First-principles data

A C dopant on a N site (C(N)) in IrSrBN (No. 129) (on 1 of 8 sublattice sites) was studied in HSE, where its substitution energy equals 3.75 eV. Within HSE, the (010) surface of KLi2Sb (Pmmn) (14.0 Å film) is found to have a mean distance to the nearest neighbour of 2.915 Å, a distance between the film's outermost nuclei of 13.29 Å and a shortest distance between two atoms of 2.691 Å. Se substituting for S (next to 1 Mo and 2 W) in a sheet of WMoS2Te2 (1 in 12) was studied in GGA-PBEsol (remark: doubtful), where its ionization energy equals 4.49 eV. A Ru dopant on a Fe site (Ru(Fe)) in FeCuI4 (No. 5) (on 1 of 6 sublattice sites) was studied in r²SCAN+rVV10, where its theoretical widest gap near the Fermi level equals 0.447 eV and its theoretical gap between filled and empty levels equals 0.447 eV. Within GGA-PBEsol, the InAg2MgBa(100) surface (No. 119) (slab thickness = 4.5 Å) is found to have a surface energy of 0.75 J/m2. Ga4Rh2Mg (No. 136) was studied in MVS, where its density of states within about 0.4 eV of the Fermi level equals 0.371 states/eV per atom. Ga3Cd2ZnV (No. 12) was studied in r²SCAN, where its density equals 7.384 g/cm³, its mean distance to the nearest neighbour equals 2.691 Å, its lattice constant a equals 9.232 Å, its lattice constant b equals 5.534 Å, its lattice constant c equals 5.733 Å and its β of the conventional cell equals 122.3 °. A film, in (001) orientation, of PdV (around 12 angstroms thick, outermost palladium swapped out for nickel) was studied in r²SCAN, where its theoretical band gap equals 0.00 eV.